DFT results

We ran ωB97M-V//ωB97X-D3(BJ) on gaseous Sc(OH)2 (name: dihydroxoscandium) (remark: not checked against measurements) and found that its vertical ionization energy is 6.07 eV, its IE_ad is 5.96 eV, its EA_vert is 0.57 eV, its adiabatic electron affinity (AEA) is 0.64 eV and its anion vertical electron detachment energy (VEDE) is 0.61 eV.
We ran ωB97M-V//ωB97X-D3(BJ) on gaseous LaF (name: lanthanum monofluoride) (remark: spin-contaminated; not a one-electron transition, so may not be a spectrum's first strong band) and found that its vertical ionization energy is 5.56 eV.
When gaseous Ta(SiH3)Cl4 (name: tetrachloro(silyl)tantalum) is calculated with PBE0-D3(BJ)//ωB97X-D3(BJ) (remark: not checked against measurements), the vertical ionization energy is 9.40 eV, the adiabatic IE with rearrangement upon ionization is 8.02 eV, the EA_vert is 1.92 eV, the adiabatic electron affinity (AEA) is 2.32 eV and the anion vertical electron detachment energy (VEDE) is 2.75 eV.
When gaseous SnHEt3 (name: triethylhydridotin) is calculated with B2GP-PLYP-D3(BJ)//ωB97X-D3(BJ) (remark: not checked against measurements), the vertical ionization energy is 8.99 eV and the IE_ad is 8.15 eV.
When gaseous Sn(OH)(dmamp) (name: (1-dimethylamino-2-methyl-2-propoxo)(hydroxo)tin) is calculated with r2SCAN-D4//ωB97X-D3(BJ) (remark: not checked against measurements), the vertical ionization energy is 7.90 eV, the IE_ad is 7.55 eV, the AEA with rearrangement upon electron attachment is 0.12 eV and the anion VDE (rearranged anion structure) is 1.15 eV.
When gaseous In(O2CH)3 (name: tris(formato)indium) is calculated with B2GP-PLYP-D3(BJ)//ωB97X-D3(BJ) (remark: not checked against measurements), the vertical ionization energy is 11.20 eV, the adiabatic IE with rearrangement upon ionization is 10.36 eV, the adiabatic electron affinity (AEA) is 1.31 eV and the anion vertical electron detachment energy (VEDE) is 3.36 eV.
When gaseous POCl3 (name: phosphoryl chloride) is calculated with PBE0-D3(BJ)//ωB97X-D3(BJ) (remark: not checked against measurements), the vertical ionization energy is 11.51 eV, the IE_ad is 10.89 eV, the adiabatic electron affinity (AEA) is 1.72 eV and the anion vertical electron detachment energy (VEDE) is 3.56 eV.
We ran ωB97M-V//ωB97X-D3(BJ) on gaseous SnCl2 (name: tin dichloride) (remark: not checked against measurements) and found that its vertical ionization energy is 10.19 eV, its IE_ad is 9.94 eV, its EA_vert is 1.36 eV, its adiabatic electron affinity (AEA) is 1.60 eV and its anion vertical electron detachment energy (VEDE) is 1.75 eV.
We ran CCSD(T)//ωB97X-D3(BJ) on gaseous SiH2(tBu) (name: (tert-butyl)dihydridosilicon) (remark: not checked against measurements) and found that its vertical ionization energy is 7.89 eV, its IE_ad is 6.90 eV, its EA_vert is 0.78 eV and its anion vertical electron detachment energy (VEDE) is 1.83 eV.
We ran CCSD(T)//ωB97X-D3(BJ) on gaseous TaHF4 (name: tetrafluorohydridotantalum) (remark: not checked against measurements) and found that its vertical ionization energy is 12.86 eV, its adiabatic IE with rearrangement upon ionization is 10.13 eV, its EA_vert is 0.37 eV, its adiabatic electron affinity (AEA) is 1.17 eV and its anion vertical electron detachment energy (VEDE) is 2.13 eV.
We ran PBE0-D3(BJ)//ωB97X-D3(BJ) on gaseous Ga(acac)3 (name: tris(acetylacetonato)gallium) (remark: not checked against measurements) and found that its vertical ionization energy is 7.74 eV, its IE_ad is 7.47 eV, its adiabatic electron affinity (AEA) is 0.16 eV and its anion vertical electron detachment energy (VEDE) is 0.64 eV.
We ran B2GP-PLYP-D3(BJ)//ωB97X-D3(BJ) on gaseous ZrF4(C2H4) (name: (ethylene)tetrafluorozirconium) (remark: not checked against measurements) and found that its vertical ionization energy is 11.66 eV, its adiabatic ionization energy (AIE) with the cation as a loose complex of fragments is 10.18 eV, its adiabatic electron affinity (AEA) is 1.15 eV and its anion vertical electron detachment energy (VEDE) is 2.59 eV.
When gaseous B(GeH3)Cl2 (name: dichloro(germyl)borane) is calculated with CCSD(T)//ωB97X-D3(BJ) (remark: not checked against measurements), the vertical ionization energy is 10.53 eV, the IE_ad is 9.62 eV, the EA_vert is 0.29 eV, the adiabatic electron affinity (AEA) is 0.74 eV and the anion vertical electron detachment energy (VEDE) is 1.39 eV.
We ran PBE0-D3(BJ)//ωB97X-D3(BJ) on gaseous POI (name: iodooxophosphorus) (remark: not checked against measurements) and found that its vertical ionization energy is 9.97 eV, its IE_ad is 9.71 eV, its EA_vert is 1.53 eV, its adiabatic electron affinity (AEA) is 1.84 eV and its anion vertical electron detachment energy (VEDE) is 2.04 eV.
We ran CCSD(T)//ωB97X-D3(BJ) on gaseous dmae (name: 2-dimethylaminoethoxyl radical) (remark: not checked against measurements) and found that its vertical ionization energy is 8.33 eV, its adiabatic IE with rearrangement upon ionization is 4.75 eV, its EA_vert is 1.60 eV and its anion vertical electron detachment energy (VEDE) is 2.07 eV.
When gaseous W(NH2)3 (name: triamidotungsten) is calculated with B2GP-PLYP-D3(BJ)//ωB97X-D3(BJ) (remark: not checked against measurements), the vertical ionization energy is 7.28 eV.